gas-phase dissociative ionization e⁻ + Ga(OiPr) → Ga + OiPr⁺ (rearranged) + 2 e⁻ by CCSD(T)//ωB97X-D3(BJ) (remark: not checked against measurements) → thermodynamic threshold energy at 0 K 9.90 eV
dissociative ionization of gaseous IrBr4 into IrBr3 + Br⁺ + 2 e⁻ by electron impact by CCSD(T)//ωB97X-D3(BJ) (remark: not checked against measurements; a ground state's spin is unsure) → thermodynamic threshold energy at 0 K 13.43 eV
the gas-phase dissociative electron attachment e⁻ + TeH(SiMe3) → TeH + SiMe3⁻ by CCSD(T)//ωB97X-D3(BJ) (remark: not checked against measurements) → thermodynamic threshold energy at 0 K 1.97 eV
the gas-phase dissociative ionization e⁻ + Sn(SH)4 → Sn(SH)3⁺ + SH + 2 e⁻ by PBE0-D3(BJ)//ωB97X-D3(BJ) (remark: not checked against measurements) → thermodynamic threshold energy at 0 K 10.04 eV
the gas-phase dissociative electron attachment e⁻ + MoCl2(NMe2) → MoCl(NMe2) + Cl⁻ by r²SCAN-D4//ωB97X-D3(BJ) (remark: not checked against measurements) → thermodynamic threshold energy at 0 K 0.78 eV
the gas-phase ion-pair formation e⁻ + BMe2(NSi2H6) → BMe2⁺ + NSi2H6⁻ + e⁻ by CCSD(T)//ωB97X-D3(BJ) (remark: not checked against measurements) → thermodynamic threshold energy at 0 K 8.86 eV
gas-phase dissociative ionization e⁻ + NbO(OMe) → Nb(OMe) + O⁺ + 2 e⁻ by PBE0-D3(BJ)//ωB97X-D3(BJ) (remark: not checked against measurements) → thermodynamic threshold energy at 0 K 21.09 eV
fragmentation of gaseous ZrCl(NH2) into ZrCl and NH2⁻ upon electron capture by r²SCAN-D4//ωB97X-D3(BJ) (remark: not checked against measurements; a ground state's spin is unsure) → thermodynamic threshold energy at 0 K 3.74 eV